DFT results

Task: estimate the ωB97X-D3(BJ) result for the gas-phase oxidative addition Ru(CH3)Cp(CO) + HBr → RuH(CH3)CpBr(CO).
Answer: Hirshfeld charge of Ru in the first reactant 0.32 e, length of the bromine–hydrogen bond that reacts in the second reactant 1.42 Å, MBO of the reacting Br–H bond in reactant 2 0.99 and charge on the bromine centre in the second reactant by Hirshfeld partitioning -0.10 e

Q: What does HSE06 hybrid DFT give for Fe on Ga's site next to S on N's site in wurtzite GaN (P63mc) (charge 0, spin 2, about Cs symmetry, nucleus: Ga with 4 N at 1.95 to 1.96 Å, 4.76 Å from the atom with the most spin) (remark: the isotropic part lacks core polarization)?
A: The principal value of A(⁶⁹Ga) closest to zero is 8.58 MHz, the ⁶⁹Ga A-tensor eigenvalue of intermediate magnitude is 8.58 MHz and the ⁶⁹Ga principal hyperfine coupling constant (largest in magnitude) is 11.0 MHz.

Q: What does TASK give for O-vacancy defect near the interface of an amorphous Y2O3 film on amorphous SiO2 (layer: amorphous Y2O3, distance from interface 1: 5.3 Å, bonded atoms: 3 Y) (remark: one site in one model; a lower structure may be missing; the same calculation in HSE06 missed its lab check)?
A: The thermodynamic transition level ε(+2/+1) relative to the valence band maximum of amorphous Y2O3 is 3.22 eV.

Q: What does DFT (PBEsol) give for Sn_6 on Si(111) terminated with 1 ML CH3, counted as one CH3 per top Si atom (putative global minimum, unreacted with the surface) (remark: the same calculation in r2SCAN+rVV10 missed its lab check; the program warned about an electronic state)?
A: The mean adsorption energy per atom relative to free atoms (positive = exothermic) is 2.93 eV.

Q: What does HSE06 hybrid DFT give for a Ti substitutional on Hf neighboring a C substitutional on O in ferroelectric orthorhombic HfO2 (charge -1, spin 1/2, on the O site with 3 Hf at a mean 2.10 Å, about C1 symmetry, nucleus: O with 3 Hf at 2.04 to 2.14 Å, 2.73 Å from the atom with the most spin) (remark: this charge is never the stable one; the electron may be partly the host's own)?
A: The smallest-magnitude principal value of the ¹⁷O hyperfine tensor is -11.3 MHz, the ¹⁷O principal hyperfine coupling constant (middle by magnitude) is -11.3 MHz, the ¹⁷O principal hyperfine coupling constant (largest in magnitude) is -29.3 MHz and the core contribution to the ¹⁷O Fermi contact term is 4.74 MHz.

Task: estimate the ωB97M-V//ωB97X-D3(BJ) result for the metathesis reaction SiBr4 + In(CH3)3 → SiBr3CH3 + In(CH3)2Br in the gas phase (remark: not checked against measurements).
Answer: reaction enthalpy ΔHr (298 K) -116.8 kJ/mol, ΔG of reaction at 100 °C and 1 bar -117.9 kJ/mol, ΔG of reaction at 200 °C and 1 bar -118.7 kJ/mol, ΔG of reaction at 300 °C and 1 bar -119.5 kJ/mol and ΔG of reaction at 400 °C and 1 bar -120.4 kJ/mol

Task: estimate the rev-vdW-DF2 result for the band of the Si-O stretch of OH bonded to Si (the lower in wavenumber of 2 such; 3 modes per cell) at the reacting site after the step O-H* + Hf(NMe2)4 → O-Hf(NMe2)3* + HNMe2 on OH-terminated 4H-SiC(0001) (one OH per surface Si atom) (simulation cell of 1.0 nm²) (remark: an idealized termination; the product may have lower forms).
Answer: intensity-weighted mean harmonic frequency 834 cm⁻¹

Q: What does HSE06 hybrid DFT give for Ca on Ga's site next to Fe on Ga's site in beta-Ga2O3 (C2/m) (charge +1, spin 3/2, on the Ga site with 6 O at a mean 2.00 Å and the Ga site with 6 O at a mean 2.00 Å, about C1 symmetry, nucleus: Ga with 6 O at 1.91 to 2.11 Å, 3.06 Å from the atom with the most spin) (remark: the ground state is unsure)?
A: The e²qQ/h for ⁶⁹Ga is 14.1 MHz, the quadrupole asymmetry parameter is 0.63, the N↑ − N↓ in the atom's Voronoi cell is 0.002 electrons, the Ns↑ − Ns↓ in the atom's PAW sphere is 0.001 electrons, the spin-up minus spin-down p occupation in the atom's PAW sphere is 0.001 electrons and the d-orbital spin population in the atom's PAW sphere is -0.001 electrons.

Task: estimate the ωB97M-V/SMD//B3LYP-D4 result for Hf(OSiH3)2(OH)-OSiH3 (cluster model of hafnium silicate) undergoing acid hydrolysis of its Hf-O bond by H3O⁺ in water (1 M etchant, +3 explicit H2O, hydrolytic cleavage) (remark: this method missed its lab check; the metal has fewer neighbors than in many solids, so may react far more easily than its film; the metal may hold too few waters; ωB97M-V's barriers on metals are below measured ones; forms with a further bridge, which can be much lower, were left out).
Answer: Gibbs free energy barrier at 25 °C (largest rise from the reactants or any preceding minimum) 56.3 kJ/mol and log₁₀(k_TST/s⁻¹) per bond (25 °C, [etchant] = 1 M) 2.9

Q: What does ωB97X-D3(BJ) give for gaseous SiF3(iPr-amd)⁻ (doublet, anion of: (N,N'-diisopropylacetamidinato)trifluorosilane) (remark: the ion is at best metastable)?
A: The shortest center-to-ligand Si-F distance is 1.646 Å, the longest center-to-ligand Si–F distance is 1.679 Å, the shortest center-to-ligand Si-N distance is 1.776 Å, the longest center-to-ligand Si–N distance is 1.845 Å, the smallest fluorine–silicon–fluorine angle is 92 degrees and the maximum F-Si-F angle is 107 degrees.

Task: estimate the r2SCAN meta-GGA result for Si at the Σ7 (321)[-111] symmetric tilt grain boundary in bcc W (0.94 nm² per solute atom) (remark: only its sign was checked against measurements).
Answer: Rice-Wang change in work of separation per solute atom, solute at its most stable site on either fracture surface (negative if embrittling) -0.99 eV and change in work of separation per unit area (solute at its most stable site on either fracture surface) -0.17 J/m²

Q: What does r2SCAN on r2SCAN+rVV10 geometries give for a surface Ru atom (bonded to 3 H and 9 Ru, and to Si of the adsorbate; 0.3 Å above the adsorbate-free surface's top heavy atom; one of 2 alike) beside reacted SiH2(NEt2)2 (turned into C8H23N2Si (with H from the slab, on Ru)) on Ru(0001) fully covered with fcc-site H (surface coverage 0.63 nm⁻²) (remark: other products may be lower)?
A: The Ru Bader charge (ground state) is -0.03 e and the net Bader charge of the core-ionized ruthenium atom, core-hole charge included is -0.31 e.

Q: What does PBEsol ΔSCF on HSE06 geometries give for a Si atom (bonded to 1 O at 1.63 Å and 3 Si at 2.35 to 2.43 Å; 3.5 Å from the defect's centre; 0.7 Å into the Si from the interface) at an O vacancy with added 2 H (charge +2; 1.0 Å into the amorphous Al2O3 from the interface) in a stack of Al2O3/Si(001) (remark: atoms' shifts narrowly missed their lab check; one small model of the interface; includes a wider rearrangement of the stack; the passivant doesn't stay bonded at the defect; the frozen core made Si's shifts 12% too large in test molecules)?
A: The Si 2p core-level shift (CLS) referenced to the same atom in the defect-free cell is -1.41 eV, the Si 2p chemical shift due to initial-state effects, relative to the same atom in the defect-free system is -1.24 eV and the final-state relaxation contribution to the Si 2p BE shift vs. the same atom with no defect is -0.17 eV.

Q: What does PBEsol ΔSCF on r2SCAN geometries give for a Ta atom (bonded to 5 O at 1.88 to 2.19 Å; 3.4 Å into the amorphous Ta2O5 from the electrode's outer plane) in a stack of TiN(001)/a-Ta2O5/TiN(001) MIM structure (remark: atoms' shifts narrowly missed their lab check; one small model of the interface; a final state screened by an electron from the metal, up to 1 eV under the poorly screened one; the oxide's binding energies are probably too high)?
A: The Ta 4f chemical shift with respect to TaF5 vapour (solid's binding energy from the Fermi level, vapour's from the vacuum level) is -9.95 eV.

Q: What does r2SCAN meta-GGA give for boron trapped by the niobium vacancy in hexagonal NbSi2 (P6222) (B neighboring 4 Si, incl. Nb vacancy formation, μ_B from B2H6 with H2 as product, μ_Nb from pure Nb) (remark: not checked against measurements)?
A: The energy of solution ΔE_sol (ZPE not included) is 4.43 eV and the E_sol (with ZPE) is 4.10 eV.

Task: estimate the r2SCAN on HSE06 geometries result for interstitial O neighboring a Nb substitutional on Zr in baddeleyite (ZrO2) (-2 charge state, S = 1/2, symmetry close to C1).
Answer: net unpaired spin on all niobium atoms combined 0.75 electrons, net unpaired spin on all oxygen atoms combined 0.19 electrons and net unpaired spin on all zirconium atoms combined 0.06 electrons

Q: What does r2SCAN meta-GGA give for V_Al near the interface of coherently strained Al0.5Ga0.5N on GaN(0001) (1.0 Å into Al0.5Ga0.5N from interface 2, N-face GaN (000-1) / Al0.5Ga0.5N, 4-fold N coordination) (remark: one site in one model; the defect moves or rebonds away from this site; a broken-symmetry spin state; the same calculation in HSE06 missed its lab check)?
A: The effective correlation energy U_eff at charge state +1 is 0.25 eV.

Q: What does harmonic transition-state theory on RPBE//rev-vdW-DF2 give for the reaction HI* → H* + I* on Rh(111) precovered with 1.9 (EtCp) per nm² (1.57 nm² cell) (remark: the saddle is mainly another motion than the bond's breaking)?
A: The lg(k_rev/s⁻¹) at 300 °C, site-normalised, unit coverages is -4.6.

Q: What does r2SCAN+rVV10 give for Hf0.5Zr0.5O2:(Y,Ta) in the polar Pca2₁ phase, on 6.25% and 6.25% of cation sites respectively (εxx = εyy = -2% referred to the polar phase's (001) plane, this phase's own lowest-energy orientation, one SQS realization, Hf14Zr14Y2Ta2O64)?
A: The cell volume normalised by the number of cation sites is 33.61 Å³ and the mean in-plane stress (tensile positive) is -0.8 GPa.

Q: What does DD-PBE0 on HSE06 geometries give for a B substitutional on Al neighboring a B substitutional on Al in 2H-AlN (charge +1, spin 1/2, about C1 symmetry, nucleus: Al with 4 N at 1.87 to 1.94 Å, 1.94 Å from the atom with the most spin) (remark: the isotropic part lacks core polarization)?
A: The isotropic component of the aluminum-27 hyperfine interaction is -27.1 MHz and the ²⁷Al dipolar hyperfine coupling b (A∥ = a_iso + 2b) is 0.84 MHz.

Q: What does r2SCAN+rVV10 give for the etch step (*O)3Si(OH) + HF(g) + NH3(g) → (*O)2SiF(OH) + *OH + NH3(g) (HF breaking the Si-O back bond, with NH3 as the proton's relay) on silanol-terminated alpha-cristobalite SiO2 (101) surface, 4.9 OH nm⁻², all single silanols (cell area 1.63 nm²) (remark: this method missed its lab check on barriers; a barrierless path may exist; a higher saddle may lie on the way; other bonds change too; the saddle covers only a later part of the step)?
A: The activation energy from the adsorbed state is 1.15 eV.

Q: What does r2SCAN+rVV10 give for the reaction SiH2(NHtBu)2 → SiH2(NHtBu)* + NHtBu* (dissociative adsorption) on bare α-Al2O3(0001) (simulation cell of area 1.37 nm²)?
A: The highest occupied level of the slab relative to the vacuum level before the reaction is -6.70 eV and the pre-reaction slab LUMO (vs. vacuum) is -1.34 eV.

Task: estimate the r2SCAN meta-GGA result for interstitial O near the interface of SiO2 on Si(110) (1.2 Å into the Si from interface 2, bonded to 2 Si at charge 0, bonded to 2 Si at charge -2) (remark: one site in one model; one charge is only metastable; its rebonding leaves an atom further out short of a bond; the same calculation in HSE06 missed its lab check).
Answer: Et − Ev (0/-2), Si 2.10 eV

Q: What does r2SCAN molecular dynamics give for one impact of a neutral 25 eV Ar atom on amorphous InGaZnO4 with no surface termination (normal incidence, aimed at a point 0.1 Å from the middle of the widest gap between the top atoms, trajectory passing 1.13 Å from O 1.8 Å below the top and 1.83 Å from Zn 2.4 Å below the top, slab at 0 K, depth measured down from the host's highest atom, negative above it) (remark: the total energy wasn't well conserved; one trajectory, not a mean; a learned potential made the glass)?
A: The lattice kinetic energy of the slab at time 393.3 fs is 7.01 eV and the lattice kinetic energy of the slab at time 435.3 fs is 6.38 eV.